| Crystal | Space group | Functional | Result |
|---|---|---|---|
| hexagonal Pt3Mg2La3 | P6_3/mcm | DFT (r2SCAN) | DOS(E_F) 0.69 per eV per atom |
| monoclinic GaNi2Sc2 | C2/c | DFT (r2SCAN) | optical absorption per unit volume of a small spherical particle in water between 400 and 700 nm 17 μm²/μm³; optical absorption per unit volume of a small spherical particle in water between 700 and 1350 nm 5.3 μm²/μm³ |
| CaScCu4 | F-43m | DFT (r2SCAN) | V/N 15.8 Å³ per atom |
| monoclinic ordered In0.75Al0.25N | Cm | DFT (r2SCAN) | C46 -3.0 GPa |
| orthorhombic CoSc2P | Amm2 | DFT (r2SCAN) | compression modulus 106 GPa |
| tetragonal Ga5AgCo4 | P4/mmm | DFT (r2SCAN) | average Bader volume per Co atom 12.0 Å^3; average Bader volume per Ag atom 17.6 Å^3; average Bader volume per Ga atom 12.2 Å^3 |
| tetragonal GaIn2Hf9 | P4/mmm | DFT (r2SCAN) | occupation n_4s per Ga atom 1.1; E_F-referenced center of mass of the occupied Ga 4s partial DOS -7.03 eV; occupation n_4p per Ga atom 2.5; E_F-referenced center of mass of the occupied Ga 4p partial DOS -2.74 eV |
| monoclinic Pt4Y3La2 | P2_1/c | DFT (r2SCAN) | D(E_F) with spin-orbit interaction 0.71 per eV per atom; spin-orbit-corrected cohesive energy E_coh 5.70 eV/atom |